Computed values

Formula	Space group	Functional	Remark	ΔE relative to F-43m [meV per atom]
HfPtGe	P6<sub>3</sub>mc	HSE06 hybrid DFT	doubtful: it includes the strain energy of another functional's geometry	99.05